Computed values

alpha-quartz silicon(IV) oxide (P3₂21), defect pair of N on the O site and H at an interstitial site, M_tot = 1 μ_B at q = +1, M_tot = 0 μ_B at q = 0 / HSE06 (remark: such values missed their lab check) / Franck–Condon energy EFC in final charge state +1, from the ground-state geometry of initial charge state 0: 1.22 eV / S (q = +1, from the q = 0 geometry): 22 / ħΩ (charge +1, +1/0 configuration coordinate): 46 meV / Franck–Condon energy EFC in final charge state 0, from the ground-state geometry of initial charge state +1: 1.41 eV / S (q = 0, from the q = +1 geometry): 23 / ħΩ (charge 0, +1/0 configuration coordinate): 53 meV
sinoite (disilicon dinitride oxide), C on the N site, M_tot = 1 μ_B at q = 0, M_tot = 0 μ_B at q = -1 / HSE06 (remark: such values missed their lab check) / Franck–Condon energy EFC in final charge state 0, from the ground-state geometry of initial charge state -1: 0.96 eV / S (q = 0, from the q = -1 geometry): 13 / ħΩ (charge 0, 0/-1 configuration coordinate): 64 meV / Franck–Condon energy EFC in final charge state -1, from the ground-state geometry of initial charge state 0: 0.98 eV / S (q = -1, from the q = 0 geometry): 13 / ħΩ (charge -1, 0/-1 configuration coordinate): 67 meV
cubic Y2O3 (Ia-3), Mn on Y's site, on the Y site with 6 O neighbours at a mean 2.28 Å, net spin 4 μB at charge 0 and 5 μB at charge -1 / HSE06 (remark: such values missed their lab check) / Franck–Condon energy EFC in final charge state 0, from the ground-state geometry of initial charge state -1: 1.65 eV / S (q = 0, from the q = -1 geometry): 37 / ħΩ (charge 0, 0/-1 configuration coordinate): 42 meV / Franck–Condon energy EFC in final charge state -1, from the ground-state geometry of initial charge state 0: 1.84 eV / S (q = -1, from the q = 0 geometry): 51 / ħΩ (charge -1, 0/-1 configuration coordinate): 33 meV
3C-carborundum, Cr on the Si site, M_tot = 1 μ_B at q = +1, M_tot = 2 μ_B at q = 0 / DD-r2SCAN (remark: such values missed their lab check) / Franck–Condon energy EFC in final charge state +1, from the ground-state geometry of initial charge state 0: 0.33 eV / S (q = +1, from the q = 0 geometry): 3.8 / ħΩ (charge +1, +1/0 configuration coordinate): 81 meV / Franck–Condon energy EFC in final charge state 0, from the ground-state geometry of initial charge state +1: 0.35 eV / S (q = 0, from the q = +1 geometry): 3.9 / ħΩ (charge 0, +1/0 configuration coordinate): 82 meV
beta-Ga2O3 (C2/m), Na on Ga's site, on the Ga site with 6 O neighbours at a mean 2.00 Å, net spin 1 μB at charge +1 and 0 μB at charge 0 / r2SCAN (remark: the spin is unsure; from an extrapolated curve; such values missed their lab check) / Franck–Condon energy EFC in final charge state +1, from the ground-state geometry of initial charge state 0: 0.50 eV / S (q = +1, from the q = 0 geometry): 11
monoclinic HfO2 (P21/c), interstitial Ni, net spin 1 μB at charge -1 and 0 μB at charge -2 / r2SCAN (remark: one charge is never the lowest (negative U); such values missed their lab check) / Franck–Condon energy EFC in final charge state -1, from the ground-state geometry of initial charge state -2: 1.63 eV
zinc monoxide, Cu on the Zn site, M_tot = 2 μ_B at q = +1, M_tot = 1 μ_B at q = 0 / DD-r2SCAN (remark: from an extrapolated curve; such values missed their lab check) / Franck–Condon energy EFC in final charge state +1, from the ground-state geometry of initial charge state 0: 0.70 eV / S (q = +1, from the q = 0 geometry): 16
aluminium nitride, defect pair of Ge on the Al site and a N-site vacancy, M_tot = 1 μ_B at q = +1, M_tot = 0 μ_B at q = 0 / DD-r2SCAN (remark: such values missed their lab check) / Franck–Condon energy EFC in final charge state +1, from the ground-state geometry of initial charge state 0: 0.84 eV / S (q = +1, from the q = 0 geometry): 17 / ħΩ (charge +1, +1/0 configuration coordinate): 42 meV / Franck–Condon energy EFC in final charge state 0, from the ground-state geometry of initial charge state +1: 0.86 eV / S (q = 0, from the q = +1 geometry): 16 / ħΩ (charge 0, +1/0 configuration coordinate): 45 meV
cassiterite (tin(IV) oxide), Ru on the Sn site, M_tot = 3 μ_B at q = +1, M_tot = 2 μ_B at q = 0 / DD-r2SCAN (remark: such values missed their lab check) / Franck–Condon energy EFC in final charge state +1, from the ground-state geometry of initial charge state 0: 0.71 eV / S (q = +1, from the q = 0 geometry): 14 / ħΩ (charge +1, +1/0 configuration coordinate): 42 meV / Franck–Condon energy EFC in final charge state 0, from the ground-state geometry of initial charge state +1: 0.73 eV / S (q = 0, from the q = +1 geometry): 14 / ħΩ (charge 0, +1/0 configuration coordinate): 43 meV
zinc-blende boron nitride, Zn on the B site, M_tot = 2 μ_B at q = +1, M_tot = 1 μ_B at q = 0 / DD-r2SCAN (remark: such values missed their lab check) / Franck–Condon energy EFC in final charge state +1, from the ground-state geometry of initial charge state 0: 0.34 eV / S (q = +1, from the q = 0 geometry): 3.5 / ħΩ (charge +1, +1/0 configuration coordinate): 71 meV / Franck–Condon energy EFC in final charge state 0, from the ground-state geometry of initial charge state +1: 0.40 eV / S (q = 0, from the q = +1 geometry): 3.8 / ħΩ (charge 0, +1/0 configuration coordinate): 85 meV
wurtzite GaN (P63mc), Li on Ga's site next to Zn on Ga's site, net spin 2 μB at charge -1 and 1 μB at charge -2 / HISS (remark: the pair isn't bound at some charges; such values missed their lab check) / Franck–Condon energy EFC in final charge state -1, from the ground-state geometry of initial charge state -2: 0.79 eV / S (q = -1, from the q = -2 geometry): 19 / ħΩ (charge -1, -1/-2 configuration coordinate): 37 meV / Franck–Condon energy EFC in final charge state -2, from the ground-state geometry of initial charge state -1: 0.90 eV / S (q = -2, from the q = -1 geometry): 19 / ħΩ (charge -2, -1/-2 configuration coordinate): 44 meV
gallium(III) antimonide, Sb-site vacancy, M_tot = 0 μ_B at q = +1, M_tot = 1 μ_B at q = 0 / r2SCAN (remark: one charge is never the lowest (negative U); such values missed their lab check) / Franck–Condon energy EFC in final charge state +1, from the ground-state geometry of initial charge state 0: 0.32 eV / Franck–Condon energy EFC in final charge state 0, from the ground-state geometry of initial charge state +1: 0.31 eV